Calculated properties

crystal  space group  system  functional  remark  result
TaF* on Si-terminated TaSi2(10-12) precovered by SiCl* at 2.6 nm⁻²  -  A = 1.53 nm²  rev-vdW-DF2  this method missed its lab check on clean surfaces  formation energy, ΔE_form, using solid Ta, HF gas and H2 gas as references -2.08 eV; ΔE_ads relative to the clean surface (positive = weaker adsorption) -0.46 eV
hexagonal GaN  -  In–Zn defect pair (In_Ga–Zn_Ga), charge 0, spin 1/2, about Cs symmetry, nucleus: N with 3 Ga at 1.94 to 1.95 Å and 1 Zn at 2.13 Å, with the most spin  r2SCAN on HSE06 geometries  -  ¹⁴N quadrupole coupling constant e²qQ/h 1.37 MHz; net unpaired spin inside the atomic Voronoi polyhedron 0.286 electrons
cubic ordered Ga0.25Al0.75P  No. 215  Bi-for-Al substitution, alloy with ordered site occupancies  DD-RSH-CAM  spin-orbit coupling matters here, and is left out  (+2/+1) level relative to the valence band maximum 0.88 eV; (+2/+1) level's depth below the conduction band minimum 1.58 eV; (+1/0) level relative to the valence band maximum 1.44 eV; (+1/0) level's depth below the conduction band minimum 1.02 eV
SiH2I2* → SiH2I* + I* step on Si-terminated t-MoSi2(112) at a PF3 precoverage of 4.0 nm⁻²  -  A = 1.24 nm²  harmonic transition-state theory on r2SCAN+rVV10//rev-vdW-DF2  the same calculation in rev-vdW-DF2 missed its lab check on clean surfaces' barriers; the layer has a lower arrangement that the search missed; the surface itself rearranges; counts from the reactant's rearranged layer; the top may be too high, as its layer is in a higher form than the reactant's; the search may have missed a lower arrangement of the layer; any barrier to entering the layer is left out; only an estimate, as no saddle converged  common logarithm of the reaction probability per surface collision from the gas phase at 300 °C, layer blocking not included -2.2
InP (F-43m) with Sc on 6.25% of the In sites (1.2×10²¹ cm⁻³)  -  periodic array of neutral dopants, at the undoped r2SCAN+rVV10 lattice, no spin-orbit coupling  HSE06 on r2SCAN geometries  not checked against measurements  conduction electron group velocity as a fraction of the undoped band's at the filling level for one electron per dopant atom, corrected for folding by the dopant superlattice 0.83; unfolded conduction-band spectral weight at the Fermi level expected for one electron per dopant 59 %; Sc character of the conduction band at the Fermi level corresponding to one electron per dopant 15 %; wavefunction weight of the undoped conduction band on the replaced atom, at the nominal Fermi level for one electron per impurity atom 3.5 %
β-Si3N4(0001) bearing 6.0 OH and 6.0 NH per nm², following the adsorption of 5.3 HCl per nm²  -  removal of one surface atom as NH3(g), cell area 1.50 nm²  rev-vdW-DF2//r2SCAN+rVV10  not checked against measurements; a rebuilt layer, which a real surface needn't reach; an upper bound; the starting surface has a lower form  E_rem, lowest value among the sites found, any ligands sourced from the surface 1.92 eV
amorphous TiSi2O6  -  reaction Si-O + H2O → Si-OH + H-O of one molecule with one Si-O bond, at one 1.64 Å bond picked for a low product, with the attacked Si bonded to 4 O, and the leaving O to 1 Si and 1 Ti at an angle of 140° to the bond, in the product  r2SCAN+rVV10  a learned potential made the glass  Si–O distance (attacked atom to leaving atom) 3.21 Å; d(Si–O) between the attacked atom and the O from the molecule 1.63 Å; internuclear distance r from the transferred H to the O of the attacking molecule 1.65 Å; r(leaving O···transferred H) 0.99 Å
gallium zinc oxide (amorphous, 1 Ga per 5 Zn)  -  Zn atom (bonded to 4 O; 2.80 Å from the defect) at interstitial H (charge -1; as H on metal; nearest metals Zn at 1.6 Å, Zn at 1.7 Å, Zn at 2.8 Å, Zn at 3.1 Å and Zn at 3.2 Å)  DFT (r2SCAN)  not checked against measurements; a learned potential made the glass; usually not the lowest form at this charge; includes a lasting rearrangement of the glass; without the cell's charged background, about 0.2 eV higher per unit of positive charge; with the core hole its sign may differ  Zn 1s BE shift (initial state only) vs. mean Zn BE of the defect-free film -0.20 eV; initial-state contribution to the Zn 1s binding energy shift, referenced to the same atom with no defect present 0.23 eV
the reaction Ru(chd)(CO)3* → Ru(cyclo[CH2CHCHCHCHCH])(CO)3* + H* on Al-terminated RuAl(100) precovered with 1.9 CH3CH(CH2)CH3 per nm²  -  1.61 nm² cell, chd: 1,3-cyclohexadiene  rev-vdW-DF2  this method missed its lab check on clean surfaces' barriers; it binds differently on the clean surface  transition-state destabilisation relative to the clean surface, both energies referenced to the gas (positive = less stable) 0.23 eV
gas-phase electron-impact dissociative ionization C6F6 + e⁻ → F⁺ + C6F5 + 2e⁻  -  parent molecule: hexafluorobenzene  CCSD(T)//ωB97X-D3(BJ)  -  reaction threshold energy from thermochemistry at 0 K 22.53 eV
α-cristobalite SiO2(101) with 4.9 single silanols per nm²  -  band of the antisymmetric C-H stretch of CH3 bonded to Si (6 modes per cell) at the reacting site before the step O-SiMe3* + GaMe3 → O-GaMe2* + SiMe4 (earlier: SiMe3(NMe2) binds at O-H and loses NMe2 as HNMe2), 1.6 nm² cell  rev-vdW-DF2  not checked against measurements  per-cell infrared absorption intensity for light polarized normal to the surface 14 km/mol
reaction RhF5* → RhF4* + F* on Si-terminated MnP-type RhSi(011) (axes b < a < c) precovered with 7.6 F per nm²  -  A = 1.58 nm²  optB88-vdW//rev-vdW-DF2  the same calculation in rev-vdW-DF2 missed its lab check on clean surfaces' barriers; the surface itself rearranges; the layer rearranges into a higher form than its reference, and a lower one may exist; an adsorbed state may be short-lived; the search may have missed a lower arrangement of the layer  ETS − EIS, with the adsorbed reactant as initial state 0.10 eV
Ti  P63/mmc  Ni migration by the vacancy mechanism, on Ti's site, paired with a vacancy of Ti  RPBE on r2SCAN geometries  not checked against measurements; a lower path may be missing  migration barrier within the (001) plane 0.70 eV; highest saddle-point energy for solute jumps, relative to the most stable solute–vacancy pair 0.70 eV
Cu2O  Pn-3m  Mg on Cu's site, net spin 0 μB at charge +1 and 1 μB at charge 0  DD-r2SCAN  it has rearranged away from the named sites; such barriers missed their lab check, and real ones can be far lower  Marcus electron-capture barrier, q = +1 0.44 eV; hole capture barrier Eb (classical, CCD, initial charge state q = 0) 2.22 eV
initially bare α-Al2O3(1-102), after replacing 12.3 O per nm² by S  -  reaction O(surface) + 1/2 S2(g) → S(surface) + 1/2 O2(g), 1.22 nm² cell  HSE06//r2SCAN+rVV10  not checked against measurements; a rebuilt layer, which a real surface needn't reach  ΔEr averaged over coverage from 0 to this value 2.39 eV
reaction 7/11 ZrSi2(s) + SiH3N(CH3)2(g) → 1/11 Si3N4(s) + 2 SiC(s) + 7/11 ZrN(s) + 9/2 H2(g)  -  -  r2SCAN+rVV10//rev-vdW-DF2  not checked against measurements  electronic reaction energy ΔEr -2.11 eV; Gibbs free energy change at 200 °C for gaseous reactants and products each at 1 bar -4.39 eV; Gibbs free energy change at 300 °C for gaseous reactants and products each at 1 bar -4.72 eV; Gibbs free energy change at 400 °C for gaseous reactants and products each at 1 bar -5.06 eV
rearranged form of amorphous InGaZnO4 with OH, then modified (OH replaced by Br: 1.7 per nm²)  -  recoil ejection of Br from the surface, kick along the outward normal to the Br atom, which has 1 Br-Ga bond to the surface and lies 0.85 Å below the highest atom, 1.16 nm² cell at 0 K  r2SCAN molecular dynamics  not checked against measurements; a learned potential made the glass; from the kinematics of one elastic head-on hit from behind, so not a sputtering threshold  incident He ion energy Ei at which T_max reaches the recoil threshold 27.1 eV; incident Ne ion energy Ei at which T_max reaches the recoil threshold 7.65 eV; incident Ar ion energy Ei at which T_max reaches the recoil threshold 5.54 eV; incident Kr ion energy Ei at which T_max reaches the recoil threshold 4.93 eV; incident Xe ion energy Ei at which T_max reaches the recoil threshold 5.24 eV; knock-on threshold (incident electron energy) 156 keV
pristine (-111) facet of m-HfO2  -  one impact of a neutral 50 eV Ne atom, projectile launched perpendicular to the surface, aimed to miss oxygen 1.2 Å deep by 0.80 Å and hafnium 1.2 Å deep by 1.59 Å, 0 K substrate, depths taken from the highest host atom, negative above it  r2SCAN molecular dynamics  one trajectory, not a mean  projectile kinetic energy at 0.6 fs 50.02 eV; projectile kinetic energy at 3.6 fs 50.01 eV; projectile kinetic energy at 6.5 fs 49.80 eV; projectile kinetic energy at 9.5 fs 47.86 eV; projectile kinetic energy at 12.7 fs 36.14 eV; projectile kinetic energy at 14.1 fs 27.40 eV
La-doped monoclinic Hf0.5Zr0.5O2 (P21/c) with 6.25% of cation sites doped, charge-compensating O vacancies on 1.56% of O sites and uncompensated O vacancies on a further 3.12%  -  0 GPa, Hf15Zr15La2O61 quasirandom supercell, single configuration  DFT (LDA)  not checked against measurements  energy relative to the polar orthorhombic Pca2_1 phase -9.6 meV per formula unit
indium zinc oxide (amorphous, 1 In per 1 Zn)  -  In atom (with a share of the trapped electrons; neighbours O at 2.08, 2.14, 2.31 and 2.39 Å; nearest metal Zn at 2.51 Å; 3.5 Å from the defect) at interstitial H (charge -1; as a hydroxyl; nearest metals Zn at 2.5 Å, In at 2.6 Å, In at 2.8 Å, Zn at 2.8 Å and In at 3.5 Å)  r2SCAN ΔSCF  not checked against measurements; a learned potential made the glass; it may ionize in a larger cell; metals trap two of the electrons, and in HSE06 such forms are almost never as stable as charge +1; includes a lasting rearrangement of the glass; without the cell's charged background, about 0.2 eV higher per unit of positive charge  core-electron binding energy shift ΔCEBE of In 3d from the In mean in the defect-free film -0.41 eV
a-In–Ga–Zn–O with cation ratio In:Ga:Zn = 1:1:4  -  hydroxyl's O at an O vacancy holding two H (charge +2)  HSE06 ΔSCF on r2SCAN geometries  a learned potential made the glass; some sites aren't minima in HSE06  1σ spread of the O 1s core-level binding-energy shift over 6 sites 0.49 eV
C on O's site with added H near the interface of amorphous Al2O3 on β-Ga2O3(-201)  -  interface 1, 3.4 Å deep in β-Ga2O3  DFT (r2SCAN)  one site in one model; includes a wider rearrangement of the stack; an unsure charge correction; its depth differs with its charge; not checked against measurements  binding energy (positive if bound) relative to a free H atom (Fermi level at mid-gap of β-Ga2O3) 2.65 eV
tetragonal KNbO3(001) thin film (space group P4mm) with silver (001) top and bottom electrodes shorted together  -  17 cation planes thick, ending in NbO2, fcc Ag strained to fit the film, started as one domain  r2SCAN+rVV10  not checked against measurements  principal strain ε_min of the electrode constrained to the film lattice (negative if compressive) -2.8 %; algebraically larger principal strain of the electrode made commensurate with the film (compression negative) -2.8 %
reaction 5 MoCl5(g) + 37/4 SiH2Cl2(g) → Mo5Si3(s) + 25/4 SiCl4(g) + 37/2 HCl(g)  -  -  r2SCAN+rVV10//rev-vdW-DF2  this method missed its lab check, putting depositions too far uphill  electronic reaction energy ΔEr -5.35 eV; Gibbs free energy change at 200 °C for gaseous reactants and products each at 1 bar -10.79 eV; Gibbs free energy change at 300 °C for gaseous reactants and products each at 1 bar -11.86 eV; Gibbs free energy change at 400 °C for gaseous reactants and products each at 1 bar -12.92 eV
clean Si(001)-2×1  -  reaction GeH3SiH3(g) → GeH2SiH3* + H* (dissociative adsorption) at neighbouring atoms of two dimers in one row (bare Si and bare Si), 2.36 nm² cell  r2SCAN+rVV10  its k-points omit Γ, so the gap may be too wide  vacuum-referenced highest occupied level of the unreacted slab -5.35 eV; E_LUMO of the slab vs. vacuum (before the step) -4.77 eV
addition VOCl3(g) + SiH2Cl2(g) → V(SiH2ClO)Cl4(g)  -  -  ωB97X-D3(BJ)  -  Hirshfeld charge q_V in reactant 1 0.45 e; internuclear distance of the reacting Si–Cl bond in the second reactant 2.04 Å; Mayer bond order in reactant 2 of the Si–Cl bond involved in the reaction 1.18; q_Hirshfeld(Si) in reactant 2 0.35 e
AlP (space group F-43m) doped with 7.6×10²⁰ cm⁻³ Ge occupying 3.12% of the P sublattice  -  non-SOC calculation, ordered array of charge-neutral dopants, undoped r2SCAN cell parameters, dopant point group -43m  TASK on r2SCAN geometries  not checked against measurements; another form is close in energy, and other methods may prefer it; its carriers are neither clearly free nor bound; the valence band edge is ill-defined  calculated mean energy of the in-gap dopant band (minority spin, VBM = 0) 0.30 eV; calculated E_min − EV for the minority-spin impurity band in the band gap 0.03 eV; calculated energy above Ev of the top of the minority-spin impurity band in the band gap 0.47 eV; minority-spin (↓) in-gap IB filling 67 %; Ge character of the minority-spin in-gap impurity band 34 %; contribution of the atoms neighboring Ge to the minority-spin in-gap impurity band 15 %
a-In–Ga–Zn–O with cation ratio In:Ga:Zn = 3:1:1  -  O atom (bonded to 1 In, 1 Ga and 2 Zn; 3.27 Å from the defect) at an O vacancy with one H 2.2 Å away (charge -1; as H on metal; the missing O was bonded to 2 In and 1 Zn; the metals nearest to the vacant site are In at 1.6 Å, Zn at 1.7 Å, In at 2.4 Å, Ga at 3.3 Å and In at 3.5 Å)  DFT (r2SCAN)  not checked against measurements; a learned potential made the glass; it may ionize in a larger cell; metals trap two of the electrons, and in HSE06 such forms are almost never as stable as charge +1; without the cell's charged background, about 0.2 eV higher per unit of positive charge; with the core hole its sign may differ  O 1s BE shift (initial state only) vs. mean O BE of the defect-free film 0.21 eV; initial-state contribution to the O 1s binding energy shift, referenced to the same atom with no defect present -0.26 eV
the reaction AlCl3* → AlCl2* + Cl* on Al/Ni-terminated NiAl(110) precovered with 3.7 (Cp) per nm²  -  1.64 nm² cell  r2SCAN+rVV10//rev-vdW-DF2  the same calculation in rev-vdW-DF2 missed its lab check on clean surfaces' barriers; an adsorbed state may be short-lived; the saddle has no imaginary mode on a rigid slab  ETS − EIS, with the adsorbed reactant as initial state 1.06 eV
Ta on the Sc site at the Σ5 (310)[001] symmetric tilt grain boundary of L1_2 Al3Sc  -  0.95 solutes per nm² of boundary  DFT (PBEsol)  not checked against measurements  segregation energy from the same sort of site in bulk Al3Sc (negative if bound) at the most stable site -0.46 eV
bilayer of WSiGeN4 (N-Si-N-W-N-Ge-N from the bottom) on MoSi2N4 in AbBcBbA CaAbAaC stacking  -  atomic planes listed from the bottom, A/B/C for anions, layers strained to share one in-plane unit cell  HSE06 on r2SCAN+rVV10 geometries  not checked against measurements  Γ-point valence band edge referenced to the upper vacuum level -6.001 eV; VBM weight on layer 1 from the bottom 1 %; VBM weight on layer 2 from the bottom 99 %; K-point conduction-band minimum (CBM) measured from the upper-surface vacuum level -4.328 eV; contribution of layer 1 from the bottom to the conduction band minimum 100 %; contribution of layer 2 from the bottom to the conduction band minimum 0.00 %
aqueous conversion of [Ce(C3H2O4)3(H2O)2]³⁻ (distorted square antiprismatic, doublet, ligand bound by 6 carboxyl O) to [Ce(C3H2O4)3]³⁻ (octahedral, doublet, ligand bound by 6 carboxyl O)  -  balanced by liquid water; ligand, in any protonation state: malonate  LC-ωPBE-D3(BJ)/SMD//B3LYP-D4 with no outer waters  not checked against measurements  standard ΔG at 25 °C -10.2 kJ/mol